First-principles data

| Formula | Case | Functional | Remark | Mean static electronic polarizability [Å³] |
|---|---|---|---|---|
| gaseous PCl2(NEtMe) | name: dichloro(ethylmethylamino)phosphine | ωB97M-V without VV10//ωB97X-D3(BJ) | not checked against measurements | 15.0 |
| gaseous AlH(NEtMe) | name: (ethylmethylamido)hydridoaluminium | ωB97M-V without VV10//ωB97X-D3(BJ) | not checked against measurements | 12.9 |
| gaseous MoO2Cl2(AsH3) | name: (arsine)dichlorodioxomolybdenum | ωB97M-V without VV10//ωB97X-D3(BJ) | not checked against measurements | 16.0 |
| gaseous TiCpH3 | name: (cyclopentadienyl)trihydridotitanium | ωB97M-V without VV10//ωB97X-D3(BJ) | not checked against measurements | 13.9 |
| gaseous AlF2 | name: aluminium difluoride | ωB97M-V without VV10//ωB97X-D3(BJ) | not checked against measurements | 4.71 |
| gaseous Au(OH) | name: hydroxogold | ωB97M-V without VV10//ωB97X-D3(BJ) | not checked against measurements | 5.54 |
| gaseous CFBrI2 | name: bromofluorodiiodomethane | ωB97M-V without VV10//ωB97X-D3(BJ) | not checked against measurements | 15.4 |
| gaseous As(NMe2) | name: (dimethylamido)arsenic | ωB97M-V without VV10//ωB97X-D3(BJ) | not checked against measurements; a ground state's spin is unsure | 10.6 |
| gaseous ScCl3(SMe2) | name: trichloro(dimethyl sulfide)scandium | ωB97M-V without VV10//ωB97X-D3(BJ) | not checked against measurements | 18.0 |
| gaseous Ru(cod)(CO)3 | name: tricarbonyl(1,5-cyclooctadiene)ruthenium | ωB97M-V without VV10//ωB97X-D3(BJ) | not checked against measurements | 24.9 |
| gaseous Si(NH2)(NMe2)2 | name: amidobis(dimethylamido)silicon | ωB97M-V without VV10//ωB97X-D3(BJ) | not checked against measurements | 16.9 |
| gaseous GaMe2(NCO) | name: (isocyanato)dimethylgallium | ωB97M-V without VV10//ωB97X-D3(BJ) | not checked against measurements | 11.0 |
| gaseous W(OMe)4 | name: tetramethoxotungsten | ωB97M-V without VV10//ωB97X-D3(BJ) | not checked against measurements | 18.2 |
| gaseous ZrFCl3 | name: trichlorofluorozirconium | ωB97M-V without VV10//ωB97X-D3(BJ) | not checked against measurements | 12.0 |
| gaseous InHCl2 | name: dichlorohydridoindium | ωB97M-V without VV10//ωB97X-D3(BJ) | not checked against measurements | 9.48 |
| gaseous LaBr2(NH2) | name: amidodibromolanthanum | ωB97M-V without VV10//ωB97X-D3(BJ) | not checked against measurements | 15.0 |